Relaxed structures from a DFT study of Ti on B's site at the coherent twin boundary on (111) in BAs (F-43m); a rotation twin

They can include metastable forms, forms that only their symmetry keeps from distorting, and reference structures, such as a clean host or a free molecule. Many lattices were held, and may come from another functional. Learned potentials proposed many of the starting structures, and made any amorphous part.

A periodic cell with the fault and a point defect at one site (144 As, 143 B and 1 Ti atoms, charge +1), relaxed in r2SCAN:
288
Lattice="10.1538 -5.8623 0 0 11.7246 0 0 0 33.2042" pbc="T T T"
As 5.081 -2.929 2.042
As 8.467 -2.929 2.041
As 0.004 0.002 2.043
As 3.388 0.002 2.042
As 6.773 0.002 2.042
As 1.696 2.933 2.042
As 5.081 2.933 2.042
As 8.465 2.934 2.041
As 0.004 5.865 2.042
As 3.388 5.864 2.042
As 6.774 5.864 2.041
As 1.697 8.797 2.041
B 6.776 -3.907 2.727
B 1.697 -0.974 2.731
B 5.082 -0.975 2.73
B 8.466 -0.974 2.729
B 0.005 1.957 2.731
B 3.389 1.957 2.73
B 6.774 1.957 2.73
B 1.697 4.888 2.73
B 5.082 4.888 2.73
B 8.467 4.888 2.731
B 0.005 7.822 2.727
B 3.39 7.819 2.729
As 6.783 -3.905 4.794
As 1.702 -0.971 4.802
As 5.087 -0.973 4.799
As 8.472 -0.971 4.798
As 0.01 1.959 4.802
As 3.394 1.96 4.799
As 6.78 1.96 4.799
As 1.701 4.892 4.799
As 5.088 4.891 4.8
As 8.472 4.891 4.802
As 0.01 7.827 4.794
As 3.395 7.822 4.798
B 8.474 -4.881 5.493
B 6.781 -1.953 5.482
B 3.395 -1.949 5.489
B 1.703 0.983 5.489
B 5.088 0.982 5.487
B 8.476 0.986 5.482
B 0.009 3.915 5.489
B 3.395 3.915 5.487
B 6.781 3.915 5.49
B 1.699 6.849 5.482
B 5.092 6.848 5.482
B 0.01 9.779 5.493
As 6.788 -1.955 7.547
As 8.485 0.989 7.547
As 1.701 6.856 7.547
As 5.099 6.854 7.547
As 8.481 -4.88 7.566
As 3.398 -1.948 7.557
As 1.707 0.986 7.558
As 5.095 0.981 7.554
As 0.012 3.916 7.557
As 3.397 3.922 7.554
As 6.786 3.918 7.559
As 0.014 9.784 7.566
B 5.093 -2.921 8.249
B 3.398 0.005 8.244
B 6.803 -0.002 8.215
B 1.704 2.941 8.244
B 5.093 2.94 8.241
B 0.017 5.871 8.249
B 3.4 5.893 8.214
B 8.477 -2.927 8.253
B 0.023 0.013 8.268
B 8.477 2.941 8.254
B 6.785 5.871 8.253
B 1.704 8.805 8.253
As 5.096 -2.921 10.345
As 8.481 -2.931 10.348
As 3.398 0 10.336
As 6.824 -0.014 10.288
As 1.699 2.942 10.335
As 5.093 2.941 10.333
As 8.482 2.945 10.349
As 0.019 5.873 10.345
As 3.4 5.916 10.288
As 6.792 5.873 10.349
As 1.702 8.81 10.348
As 0.04 0.023 10.373
B 5.129 0.948 10.937
B 3.386 3.968 10.937
B 3.4 -1.951 11.048
B 6.791 -1.956 11.043
B 8.481 0.989 11.04
B 0.011 3.919 11.048
B 6.78 3.914 11.033
B 5.097 6.85 11.04
B 1.702 6.858 11.043
B 8.489 -4.881 11.058
B 1.745 1.007 11.093
B 0.018 9.792 11.058
As 5.272 0.738 12.948
As 3.275 4.196 12.948
As 8.507 -4.891 13.129
As 6.811 -2.007 13.121
As 10.149 -1.948 13.121
As 8.491 0.983 13.116
As 6.77 3.908 13.099
As 1.667 6.901 13.121
As 5.097 6.861 13.115
As 0.018 9.812 13.129
As 3.388 9.763 13.121
As 1.858 1.072 13.193
B 5.117 -1.09 13.825
B 8.463 -0.976 13.823
B 1.729 -0.928 13.832
B 6.785 1.93 13.798
B 0.061 1.961 13.832
B 10.151 2.003 13.823
B 5.064 4.91 13.798
B 8.47 4.89 13.825
B 1.615 4.975 13.825
B 3.386 7.817 13.823
B 6.811 7.789 13.823
Ti 4.134 2.386 14.137
As 10.127 -3.916 15.907
As 5.068 -1.001 15.906
As 8.448 -0.991 15.898
As 6.746 1.922 15.898
As 10.132 1.949 15.898
As 1.668 4.888 15.905
As 5.038 4.88 15.898
As 8.448 4.877 15.895
As 3.366 7.81 15.898
As 6.754 7.799 15.898
As 1.673 10.727 15.907
As 3.25 1.876 16.23
B 8.437 -2.944 16.6
B 6.752 -0.026 16.597
B 10.128 -0.005 16.598
B 5.043 2.911 16.623
B 8.439 2.928 16.59
B 6.756 5.843 16.59
B 3.354 5.859 16.597
B 10.138 5.853 16.598
B 1.67 8.778 16.6
B 5.061 8.773 16.598
B 3.36 -0.101 16.684
B 1.593 2.959 16.684
As 8.437 -2.941 18.675
As 3.366 -0.055 18.735
As 6.751 -0.015 18.673
As 10.129 -0.008 18.676
As 1.635 2.941 18.735
As 5.06 2.921 18.697
As 8.438 2.919 18.668
As 6.748 5.847 18.668
As 10.133 5.85 18.671
As 3.363 5.853 18.673
As 1.672 8.776 18.675
As 5.058 8.775 18.676
B 6.746 -1.968 19.364
B 10.107 -1.951 19.396
B 1.667 0.961 19.375
B 5.06 0.956 19.37
B 8.439 0.968 19.361
B 3.358 3.903 19.37
B 6.754 3.899 19.368
B 10.134 3.895 19.358
B 1.669 6.826 19.364
B 5.059 6.824 19.361
B 8.441 6.827 19.358
B 3.364 9.727 19.396
As 6.75 -1.964 21.437
As 1.672 0.965 21.444
As 5.062 0.966 21.442
As 8.443 0.968 21.435
As 3.368 3.9 21.442
As 6.753 3.899 21.44
As 10.135 3.897 21.432
As 1.674 6.828 21.437
As 5.06 6.827 21.435
As 8.443 6.829 21.432
As 10.123 -1.957 21.455
As 3.367 9.745 21.455
B 10.132 -3.918 22.127
B 5.059 -0.991 22.127
B 8.436 -0.982 22.134
B 3.368 1.944 22.124
B 6.754 1.945 22.126
B 10.136 1.944 22.122
B 1.672 4.876 22.127
B 5.062 4.876 22.126
B 8.446 4.876 22.123
B 3.368 7.796 22.134
B 6.752 7.806 22.122
B 1.674 10.733 22.127
As 10.139 -3.916 24.195
As 5.064 -0.985 24.195
As 8.444 -0.982 24.199
As 3.371 1.946 24.193
As 6.757 1.947 24.195
As 10.14 1.947 24.192
As 1.679 4.878 24.195
As 5.065 4.878 24.195
As 8.449 4.878 24.192
As 3.372 7.803 24.199
As 6.756 7.808 24.192
As 1.678 10.738 24.195
B 8.447 -2.938 24.882
B 3.371 -0.008 24.881
B 6.754 -0.006 24.886
B 10.14 -0.007 24.882
B 1.679 2.924 24.881
B 5.065 2.924 24.882
B 8.449 2.925 24.881
B 3.372 5.852 24.886
B 6.757 5.855 24.882
B 10.141 5.855 24.883
B 1.68 8.784 24.882
B 5.064 8.785 24.882
As 8.452 -2.936 26.974
As 3.376 -0.005 26.973
As 6.76 -0.004 26.976
As 10.145 -0.005 26.973
As 1.683 2.926 26.973
As 5.068 2.926 26.973
As 8.453 2.926 26.973
As 3.376 5.856 26.976
As 6.761 5.858 26.973
As 10.145 5.857 26.974
As 1.683 8.788 26.974
As 5.069 8.788 26.973
B 10.146 -3.913 27.665
B 5.069 -0.982 27.666
B 8.454 -0.981 27.665
B 3.377 1.95 27.665
B 10.146 1.95 27.666
B 6.761 1.95 27.666
B 1.684 4.88 27.666
B 5.07 4.88 27.666
B 8.453 4.881 27.666
B 3.377 7.812 27.666
B 6.761 7.812 27.666
B 1.684 10.743 27.665
As 10.149 -3.911 29.732
As 5.072 -0.98 29.732
As 8.457 -0.98 29.732
As 3.38 1.951 29.732
As 6.765 1.952 29.732
As 10.149 1.951 29.732
As 1.688 4.882 29.732
As 5.073 4.882 29.732
As 8.457 4.883 29.732
As 3.38 7.814 29.732
As 6.765 7.814 29.732
As 1.688 10.745 29.732
B 6.766 -1.956 30.419
B 10.15 -1.956 30.419
B 1.688 0.975 30.419
B 5.073 0.975 30.419
B 8.458 0.975 30.419
B 3.381 3.906 30.419
B 6.765 3.906 30.419
B 10.15 3.906 30.419
B 1.689 6.837 30.419
B 5.073 6.837 30.419
B 8.458 6.837 30.419
B 3.381 9.768 30.419
As 8.461 -4.886 32.488
As 3.384 -1.955 32.488
As 6.768 -1.955 32.488
As 1.691 0.976 32.489
As 5.076 0.976 32.489
As 8.461 0.977 32.489
As -0.001 3.908 32.488
As 3.384 3.907 32.489
As 6.768 3.908 32.488
As 1.692 6.839 32.489
As 5.076 6.839 32.489
As -0.001 9.77 32.488
B 5.077 -2.931 33.176
B 8.462 -2.931 33.176
B 0 0 33.177
B 3.384 0 33.177
B 6.769 0 33.177
B 1.692 2.931 33.177
B 5.077 2.931 33.176
B 8.461 2.932 33.176
B 0 5.863 33.176
B 3.385 5.862 33.177
B 6.77 5.862 33.176
B 1.693 8.794 33.176

A periodic cell with the fault and a point defect at one site (144 As, 143 B and 1 Ti atoms, charge +1), relaxed in r2SCAN:
288
Lattice="10.1538 -5.8623 0 0 11.7246 0 0 0 33.2042" pbc="T T T"
As 10.153 -5.861 2.043
As 5.075 -2.929 2.042
As 8.461 -2.93 2.042
As 3.383 0.002 2.043
As 6.768 0.001 2.043
As 10.153 0 2.042
As 1.691 2.932 2.044
As 5.075 2.933 2.044
As 8.46 2.932 2.041
As 3.383 5.863 2.044
As 6.768 5.863 2.042
As 1.691 8.795 2.041
B 6.768 -3.907 2.726
B 10.153 -3.907 2.732
B 1.692 -0.976 2.731
B 5.076 -0.976 2.732
B 8.461 -0.976 2.731
B 3.384 1.955 2.732
B 6.768 1.956 2.731
B 10.153 1.955 2.726
B 1.691 4.886 2.733
B 5.076 4.887 2.732
B 8.46 4.886 2.73
B 3.383 7.818 2.73
As 6.768 -3.907 4.793
As 10.153 -3.907 4.802
As 1.691 -0.976 4.801
As 5.077 -0.976 4.801
As 8.461 -0.976 4.8
As 3.384 1.955 4.802
As 6.768 1.956 4.801
As 10.153 1.955 4.792
As 1.691 4.887 4.802
As 5.076 4.887 4.802
As 8.46 4.886 4.799
As 3.383 7.818 4.8
B 8.457 -4.883 5.484
B 3.384 -1.953 5.489
B 6.769 -1.956 5.485
B 10.152 -1.953 5.491
B 1.692 0.978 5.49
B 5.076 0.978 5.49
B 8.464 0.979 5.484
B 3.384 3.91 5.491
B 6.768 3.91 5.49
B 10.152 3.906 5.484
B 1.689 6.843 5.485
B 5.078 6.843 5.485
As 3.384 -1.954 7.559
As 6.772 -1.958 7.552
As 10.152 -1.952 7.559
As 1.689 0.977 7.559
As 5.08 0.977 7.559
As 8.468 0.979 7.551
As 3.384 3.914 7.559
As 6.77 3.911 7.559
As 10.151 3.903 7.551
As 1.688 6.846 7.552
As 5.08 6.846 7.552
As 8.454 6.841 7.551
B 3.385 -0.002 8.249
B 6.783 -0.006 8.228
B 1.689 2.934 8.25
B 5.079 2.935 8.25
B 3.384 5.88 8.229
B 10.14 5.855 8.227
B 5.079 -2.927 8.252
B 8.462 -2.933 8.252
B 8.46 2.93 8.252
B 0.002 5.864 8.252
B 6.766 5.865 8.252
B 1.691 8.797 8.252
As 5.081 -2.928 10.348
As 8.462 -2.934 10.347
As 3.385 -0.009 10.341
As 6.798 -0.015 10.309
As 1.683 2.938 10.342
As 5.086 2.938 10.342
As 8.461 2.929 10.347
As 10.126 5.847 10.308
As 0.003 5.866 10.348
As 3.385 5.895 10.309
As 6.766 5.866 10.348
As 1.689 8.797 10.348
B 6.773 -1.957 11.049
B 10.149 -1.95 11.049
B 1.661 0.96 10.983
B 5.108 0.961 10.983
B 8.467 0.978 11.049
B 3.384 3.945 10.985
B 6.773 3.912 11.049
B 10.15 3.905 11.048
B 1.691 6.846 11.049
B 5.078 6.846 11.049
B 8.456 6.839 11.049
B 3.385 9.767 11.05
As 1.455 0.84 13.024
As 5.314 0.842 13.025
As 3.386 4.183 13.027
As 6.796 -1.983 13.125
As 10.148 -1.95 13.12
As 8.501 0.971 13.126
As 6.777 3.914 13.12
As 10.128 3.879 13.125
As 8.422 6.834 13.126
As 1.679 6.879 13.126
As 5.09 6.88 13.126
As 3.386 9.764 13.12
B 6.769 -3.906 13.831
B 10.083 -3.9 13.83
B 5.107 -1.041 13.831
B 8.465 -0.977 13.827
Ti 3.384 1.955 13.838
B 6.841 1.964 13.831
B 1.65 4.944 13.831
B 5.12 4.945 13.831
B 8.461 4.886 13.827
B 0.001 7.818 13.83
B 3.384 7.82 13.827
B 1.664 10.683 13.831
As 6.77 -3.907 15.906
As 10.143 -3.911 15.91
As 5.087 -0.983 15.911
As 8.465 -0.978 15.903
As 6.781 1.951 15.911
As 1.691 4.899 15.911
As 5.08 4.898 15.911
As 8.459 4.885 15.902
As 0.001 7.819 15.906
As 3.385 7.822 15.903
As 1.683 10.742 15.911
As 3.386 1.956 16.208
B 8.457 -2.929 16.603
B 6.775 -0.001 16.6
B 10.151 0.005 16.602
B 8.466 2.934 16.602
B 3.385 5.869 16.6
B 6.773 5.866 16.602
B 10.149 5.861 16.6
B 1.692 8.791 16.602
B 5.078 8.791 16.603
B 3.385 -0.054 16.655
B 1.645 2.961 16.656
B 5.126 2.96 16.656
As 10.152 -5.862 18.675
As 8.458 -2.927 18.678
As 3.385 -0.028 18.717
As 6.772 0.001 18.675
As 10.151 0.004 18.678
As 1.667 2.948 18.718
As 5.103 2.948 18.718
As 8.466 2.935 18.678
As 3.385 5.866 18.675
As 6.773 5.866 18.678
As 1.693 8.791 18.678
As 5.078 8.791 18.678
B 8.463 -4.881 19.365
B 6.767 -1.953 19.365
B 10.135 -1.941 19.388
B 1.688 0.976 19.37
B 5.082 0.976 19.371
B 8.461 0.981 19.365
B 3.385 3.915 19.371
B 6.789 3.921 19.389
B 1.691 6.839 19.365
B 5.079 6.839 19.365
B 0.003 9.772 19.365
B 3.385 9.75 19.389
As 8.463 -4.883 21.438
As 6.769 -1.952 21.438
As 1.691 0.978 21.442
As 5.08 0.977 21.442
As 8.461 0.979 21.438
As 3.385 3.912 21.443
As 1.693 6.84 21.438
As 5.078 6.84 21.438
As 0.002 9.772 21.437
As 10.146 -1.948 21.451
As 6.778 3.915 21.452
As 3.385 9.762 21.452
B 6.77 -3.907 22.124
B 10.152 -3.905 22.128
B 1.693 -0.978 22.128
B 5.077 -0.978 22.128
B 8.456 -0.972 22.132
B 3.385 1.956 22.124
B 6.772 1.957 22.128
B 1.691 4.888 22.128
B 5.08 4.889 22.128
B 8.468 4.89 22.132
B 0 7.818 22.124
B 3.385 7.811 22.132
As 6.77 -3.907 24.194
As 1.692 -0.976 24.196
As 5.078 -0.977 24.197
As 8.459 -0.974 24.199
As 0 1.956 24.197
As 3.385 1.955 24.194
As 6.77 1.956 24.197
As 1.692 4.888 24.197
As 5.078 4.887 24.197
As 8.465 4.888 24.198
As 0 7.818 24.194
As 3.385 7.814 24.199
B 5.077 -2.931 24.884
B 8.461 -2.929 24.884
B 0.002 0.002 24.886
B 3.385 0.001 24.882
B 6.768 0.002 24.886
B 1.692 2.933 24.883
B 5.077 2.933 24.883
B 8.462 2.933 24.884
B -0.001 5.864 24.884
B 3.385 5.862 24.887
B 6.771 5.864 24.884
B 1.693 8.794 24.884
As 5.077 -2.931 26.975
As 8.461 -2.93 26.975
As 0 0.001 26.976
As 3.385 0 26.974
As 6.768 0.001 26.976
As 1.692 2.932 26.974
As 5.077 2.932 26.974
As 8.461 2.932 26.975
As 0 5.863 26.975
As 3.384 5.862 26.976
As 6.769 5.863 26.975
As 1.692 8.794 26.975
B 6.769 -3.908 27.667
B 1.693 -0.977 27.667
B 5.077 -0.977 27.667
B 8.461 -0.976 27.667
B 0 1.955 27.667
B 3.385 1.954 27.667
B 6.769 1.955 27.667
B 1.692 4.886 27.668
B 5.077 4.886 27.667
B 8.462 4.886 27.667
B 0 7.817 27.667
B 3.385 7.817 27.667
As 6.769 -3.909 29.733
As 1.693 -0.978 29.733
As 5.077 -0.978 29.733
As 8.462 -0.978 29.734
As 0 1.954 29.733
As 3.385 1.953 29.733
As 6.769 1.953 29.733
As 1.692 4.885 29.734
As 5.077 4.884 29.733
As 8.461 4.885 29.734
As 0 7.816 29.733
As 3.385 7.816 29.733
B 8.462 -4.886 30.42
B 3.385 -1.955 30.42
B 6.77 -1.954 30.42
B 1.693 0.976 30.42
B 5.077 0.976 30.421
B 8.462 0.977 30.42
B 0.001 3.908 30.421
B 3.385 3.908 30.421
B 6.769 3.907 30.42
B 1.693 6.839 30.421
B 5.077 6.839 30.421
B 0 9.77 30.42
As 8.461 -4.885 32.489
As 3.384 -1.953 32.489
As 6.768 -1.953 32.49
As 1.691 0.978 32.49
As 5.076 0.978 32.49
As 8.461 0.978 32.49
As -0.001 3.909 32.489
As 3.384 3.909 32.49
As 6.768 3.909 32.489
As 1.692 6.84 32.49
As 5.076 6.84 32.49
As -0.001 9.771 32.489
B 5.076 -2.93 33.177
B 8.461 -2.93 33.177
B -0.001 0.001 33.178
B 3.384 0.001 33.178
B 6.768 0.001 33.178
B 1.692 2.932 33.178
B 5.076 2.932 33.178
B 8.46 2.932 33.177
B -0.001 5.863 33.177
B 3.384 5.863 33.178
B 6.768 5.863 33.177
B 1.692 8.794 33.177

A periodic cell with the fault and a point defect at one site (144 As, 143 B and 1 Ti atoms, charge +1), relaxed in r2SCAN:
288
Lattice="10.1538 -5.8623 0 0 11.7246 0 0 0 33.2042" pbc="T T T"
As 10.148 -5.859 2.041
As 5.07 -2.927 2.04
As 8.455 -2.927 2.04
As 3.378 0.003 2.041
As 6.762 0.004 2.041
As 10.146 0.003 2.04
As 1.686 2.934 2.041
As 5.07 2.934 2.041
As 8.454 2.935 2.039
As 3.378 5.866 2.041
As 6.762 5.867 2.04
As 1.685 8.797 2.04
B 6.762 -3.901 2.726
B 10.147 -3.904 2.729
B 1.685 -0.974 2.729
B 5.07 -0.973 2.73
B 8.454 -0.973 2.73
B 3.378 1.958 2.73
B 6.762 1.958 2.73
B 10.144 1.957 2.726
B 1.684 4.889 2.729
B 5.07 4.889 2.729
B 8.454 4.89 2.728
B 3.377 7.821 2.728
As 6.757 -3.897 4.793
As 10.141 -3.902 4.798
As 5.066 -0.97 4.8
As 8.449 -0.97 4.801
As 3.373 1.96 4.799
As 6.757 1.96 4.8
As 10.138 1.958 4.793
As 1.68 4.892 4.798
As 5.066 4.892 4.798
As 8.449 4.892 4.796
As 3.372 7.823 4.796
As 1.681 10.752 4.798
B 8.445 -4.876 5.481
B 3.373 -1.949 5.488
B 6.757 -1.945 5.492
B 10.141 -1.947 5.488
B 1.68 0.983 5.486
B 5.065 0.984 5.489
B 8.447 0.982 5.492
B 3.373 3.915 5.486
B 6.758 3.915 5.487
B 10.14 3.91 5.48
B 1.675 6.848 5.48
B 5.068 6.85 5.48
As 10.134 3.908 7.545
As 1.669 6.855 7.546
As 5.067 6.856 7.545
As 8.436 6.851 7.546
As 6.754 -1.94 7.565
As 10.136 -1.945 7.557
As 1.672 0.981 7.553
As 5.06 0.986 7.557
As 8.441 0.982 7.565
As 3.371 3.922 7.553
As 6.756 3.916 7.556
As 3.371 9.777 7.557
B 3.37 0.005 8.243
B 1.675 2.94 8.24
B 5.065 2.941 8.243
B 3.369 5.893 8.213
B 6.751 5.871 8.248
B 10.118 5.86 8.213
B 1.675 8.804 8.247
B 5.065 -2.92 8.252
B 8.445 -2.921 8.252
B 6.746 0.013 8.267
B 10.137 0.009 8.252
B 8.445 2.935 8.252
As 5.067 -2.915 10.347
As 8.44 -2.917 10.348
As 3.371 0 10.335
As 10.131 0.011 10.348
As 1.675 2.941 10.332
As 5.07 2.942 10.334
As 8.443 2.932 10.347
As 10.099 5.85 10.287
As 3.368 5.916 10.287
As 6.75 5.873 10.344
As 1.673 8.804 10.344
As 6.729 0.023 10.372
B 1.64 0.948 10.936
B 3.383 3.967 10.936
B 8.442 -4.874 11.038
B 10.142 -1.948 11.033
B 6.758 3.919 11.046
B 10.132 3.907 11.041
B 1.672 6.85 11.039
B 5.067 6.858 11.042
B 3.369 9.774 11.046
B 6.751 -1.932 11.057
B 5.024 1.007 11.092
B 8.434 0.982 11.057
As 1.498 0.737 12.947
As 3.495 4.196 12.946
As 6.752 -1.912 13.128
As 8.416 0.971 13.128
As 0 3.908 13.098
As 6.775 3.913 13.12
As 10.113 3.855 13.12
As 8.432 6.846 13.114
As 1.672 6.861 13.114
As 5.102 6.901 13.12
As 3.383 9.763 13.12
As 4.911 1.072 13.192
B 6.772 -3.859 13.821
B 10.139 -3.933 13.797
B 8.454 -0.972 13.825
B 5.041 -0.928 13.83
B 10.112 1.927 13.821
B 6.708 1.96 13.83
B 1.706 4.909 13.797
B 8.461 4.886 13.821
B 5.155 4.975 13.824
B 3.383 7.816 13.821
B 1.654 10.635 13.824
Ti 2.637 2.386 14.135
As 6.791 -3.913 15.896
As 5.098 -0.998 15.906
As 8.477 -0.986 15.895
As 0.023 1.921 15.897
As 6.797 1.946 15.906
As 1.732 4.881 15.897
As 5.102 4.888 15.904
As 8.476 4.872 15.896
As 0.015 7.8 15.896
As 3.403 7.811 15.896
As 1.702 10.724 15.905
As 3.519 1.876 16.23
B 8.484 -2.935 16.588
B 6.786 -0.01 16.597
B 1.725 2.912 16.622
B 8.486 2.919 16.598
B 0.014 5.844 16.588
B 3.416 5.86 16.596
B 6.794 5.858 16.596
B 1.708 8.773 16.597
B 5.099 8.778 16.598
B 0.018 11.698 16.596
B 3.411 -0.101 16.683
B 5.177 2.958 16.682
As 8.486 -2.944 18.666
As 3.405 -0.055 18.734
As 6.791 -0.013 18.67
As 1.71 2.921 18.695
As 5.135 2.941 18.733
As 8.487 2.921 18.674
As 0.023 5.847 18.666
As 3.408 5.853 18.671
As 6.795 5.855 18.674
As 1.712 8.775 18.674
As 5.099 8.777 18.674
As 0.02 11.709 18.671
B 8.485 -4.895 19.359
B 6.791 -1.967 19.357
B 1.711 0.956 19.368
B 5.103 0.961 19.374
B 8.483 0.965 19.357
B 0.015 3.899 19.367
B 3.411 3.902 19.368
B 6.817 3.912 19.395
B 1.712 6.823 19.36
B 5.101 6.826 19.362
B 3.405 9.727 19.395
B 0.023 9.756 19.362
As 8.481 -4.894 21.434
As 6.789 -1.966 21.431
As 1.708 0.966 21.44
As 5.098 0.965 21.443
As 8.481 0.966 21.431
As 0.017 3.899 21.439
As 3.402 3.9 21.44
As 1.71 6.827 21.434
As 5.096 6.827 21.435
As 0.02 9.76 21.435
As 6.8 3.905 21.454
As 3.403 9.746 21.454
B 6.787 -3.919 22.12
B 5.096 -0.992 22.125
B 8.477 -0.986 22.122
B 0.016 1.945 22.124
B 3.402 1.944 22.122
B 6.791 1.945 22.125
B 1.708 4.876 22.124
B 5.097 4.876 22.126
B 8.487 4.88 22.132
B 0.018 7.805 22.12
B 3.402 7.796 22.132
B 1.71 10.734 22.126
As 6.783 -3.916 24.191
As 1.706 -0.985 24.195
As 5.092 -0.987 24.193
As 8.474 -0.985 24.192
As 0.013 1.947 24.193
As 3.398 1.946 24.192
As 6.785 1.946 24.193
As 1.705 4.878 24.193
As 5.091 4.878 24.195
As 8.479 4.88 24.197
As 0.013 7.808 24.19
As 3.398 7.804 24.198
B 8.474 -2.938 24.88
B 0.014 -0.006 24.885
B 3.398 -0.008 24.88
B 6.782 -0.008 24.882
B 1.704 2.924 24.88
B 5.09 2.923 24.88
B 8.476 2.924 24.881
B 0.012 5.855 24.88
B 3.397 5.852 24.885
B 6.783 5.856 24.881
B 1.705 8.784 24.881
B 5.09 8.784 24.881
As 5.085 -2.937 26.972
As 8.47 -2.936 26.972
As 0.009 -0.004 26.974
As 3.393 -0.005 26.971
As 6.777 -0.005 26.972
As 1.7 2.926 26.972
As 5.085 2.926 26.971
As 8.47 2.927 26.972
As 0.008 5.858 26.972
As 3.393 5.856 26.974
As 6.778 5.858 26.973
As 1.7 8.788 26.973
B 6.777 -3.913 27.665
B 1.7 -0.982 27.664
B 5.085 -0.982 27.664
B 8.469 -0.982 27.664
B 3.392 1.95 27.663
B 6.777 1.95 27.664
B 0.008 1.95 27.665
B 1.699 4.881 27.665
B 5.085 4.88 27.664
B 8.47 4.881 27.665
B 0.007 7.812 27.665
B 3.392 7.811 27.665
As 6.772 -3.91 29.731
As 1.696 -0.979 29.73
As 5.08 -0.98 29.731
As 8.465 -0.979 29.73
As 0.003 1.953 29.731
As 3.388 1.952 29.73
As 6.773 1.952 29.731
As 1.695 4.883 29.731
As 5.08 4.883 29.731
As 8.465 4.884 29.731
As 0.003 7.814 29.731
As 3.388 7.814 29.731
B 8.464 -4.886 30.418
B 3.387 -1.956 30.418
B 6.772 -1.955 30.418
B 1.695 0.976 30.418
B 5.08 0.975 30.417
B 8.464 0.975 30.418
B 0.002 3.907 30.418
B 3.387 3.906 30.418
B 6.772 3.907 30.418
B 1.694 6.837 30.418
B 5.079 6.837 30.418
B 0.003 9.769 30.418
As 8.46 -4.884 32.488
As 3.383 -1.954 32.487
As 6.767 -1.953 32.487
As 10.152 -1.953 32.487
As 1.691 0.978 32.487
As 5.075 0.978 32.487
As 8.46 0.978 32.487
As 3.383 3.909 32.488
As 6.768 3.909 32.487
As 10.152 3.909 32.487
As 1.69 6.84 32.488
As 5.075 6.84 32.488
B 10.152 -5.861 33.176
B 5.074 -2.93 33.175
B 8.46 -2.929 33.175
B 3.383 0.001 33.176
B 6.767 0.001 33.176
B 10.151 0.001 33.175
B 1.69 2.932 33.175
B 5.075 2.932 33.176
B 8.459 2.933 33.175
B 3.382 5.863 33.176
B 6.767 5.864 33.175
B 1.69 8.795 33.175
